Calculated properties

Oᵢ⁰ in Al₃As₄In₅Sb₄ (#160) (supercell size: 48 atoms) was studied in r2SCAN, where its maximum host-atom displacement Δr_max equals 0.570 Å.
Within PET-MAD-S 1.6 (machine-learned potential), the (010) surface of LiSbS (P21/m) (15.2 Å film) (remark: doubtful: the cells may differ in a second way, such as a distortion that only some of them made, so their differences needn't come from the stated change) is found to have a specific surface energy of 0.4 J m⁻².
Ag substituting for Pt (next to 2 Al, 4 Pt, 4 Sc and 1 Si) in Sc2Pt4AlSi (Amm2) (1 in 24) was studied in N12, where its DOS within ~0.4 eV of E_F equals 0.354 states/eV per atom.
Cl_{S} (4-fold site) in S₈Zr₅ (#166) (substitution level 1/32) was studied in r2SCAN (remark: doubtful: the cells may differ in a second way, such as a distortion that only some of them made, so their differences needn't come from the stated change), where its lattice constant a equals 7.307 Å, its unit-cell edge length c equals 18.06 Å, its average distance from the dopant site to its 4 nearest neighbors equals 2.802 Å and its per-atom volume change ΔV/V_0 equals 1.118 %.
Within PBEsol, the Ag₃Ni₃Sn₂ (112̄0) surface (#166) (8.7 Å slab) is found to have a vacuum work function of 4.6 eV.
Within HSE06, Zn_{Na} in Ag₂BiBr₆Na (#146) (substitution level 1/4) is found to have a computed largest E_g near the Fermi energy of 2.200 eV and a computed HOMO-LUMO energy gap ΔE_HL of 0.000 eV.
A two-dimensional structure of I₃Sc (#148) (N = 3 layers) was studied in r²SCAN+D3(BJ), where its VBM depth below vacuum equals 6.5 eV.
Within r2SCAN, Ir_{Ru} (site 2 of 2) in NbRu₃ (#139) (substitution level 1/24) is found to have a substitution energy E_sub of -0.8 eV.
MoCrAs3P (Cm) was studied in HSE06, where its formation energy per atom equals -0.1 eV per atom.
Within HISS, the Rh₃ScY₂ (0 1 0) surface (#65) (14.1 Å slab) (remark: doubtful) is found to have a DOS within ~0.2 eV of E_F of 0.474 states/eV per atom.
Within HSE06, the H₂O₅V₂ (1 0 0) surface (#12) (17.9 Å slab) (remark: doubtful: it includes the strain energy of another functional's geometry) is found to have a specific surface energy of 0.6 J m⁻².
Within OFR2, B_{O} in OTi₆ (#12) (substitution level 1/4) (remark: doubtful: it includes the strain energy of another functional's geometry) is found to have a substitution energy E_sub of 5.7 eV.
Sb_{Te} (site 2 of 5) in Pb₈Se₅Sn₂Te₅ (#1) (substitution level 1/10) was studied in PBEsol, where its computed HOMO-LUMO energy gap ΔE_HL equals 0.000 eV.
Within PBEsol, Oᵢ⁰ in CCr₂LaSi₂ (#123) (24-atom cell, μ_i = μ_i(pure element)) is found to have a defect formation enthalpy ΔH_f of -1.7 eV.
Within N12, CoFe₂Pt (#119) is found to have a DOS within ~0.4 eV of E_F of 1.065 states/eV per atom, a spin polarisation near the Fermi level of -52.20 % and a maximum site-projected spin moment of 2.678 μB.
the RuSc₂Zn₂ (1 0 1) surface (#139) (6.3 Å slab) was studied in r2SCAN, where its computed energy band gap equals 0.0 eV.
Within PBEsol, a two-dimensional structure of BrCl₃O₈U₄ (remark: doubtful) is found to have an electron affinity χ of 5.7 eV.
Within SOGGA, Co_{Ru} (site 3 of 4) in Ba₂O₁₈Ru₇ (#2) (substitution level 1/7) is found to have a DOS within ~0.4 eV of E_F of 0.709 states/eV per atom, a spin polarisation near the Fermi level of -0.65 %, a net spin magnetization integrated over the cell of 2.895 μB and a maximum site-projected spin moment of 0.863 μB.
In_{Ga} (site 1 of 2) in AlGa₃Sb₄ (#115) (substitution level 1/12) was studied in PBEsol, where its computed largest E_g near the Fermi energy equals 0.224 eV and its computed HOMO-LUMO energy gap ΔE_HL equals 0.224 eV.
S₇TeW₄ (#6) was studied in MS-PBEl, where its computed energy band gap equals 0.0 eV.
Within HSE06, the Co₂GeNSr (1 0 0) surface (#63) (3.9 Å slab) (remark: doubtful: it includes the strain energy of another functional's geometry) is found to have a specific surface energy of 1.2 J m⁻².
S₃SeSn₂ (#12) was studied in HSE06+D3, where its computed energy band gap equals 1.8 eV.
The (11-20) surface of La2Ni3Ge (P-6m2) (6.1 Å film) was studied in HISS, where its computed energy band gap equals 0.0 eV.
Within r²SCAN+rVV10, Mo_{Ge} in GeNi₂ (#194) (dopant: Mo, 25%) is found to have a DOS within ~0.4 eV of E_F of 0.701 states/eV per atom.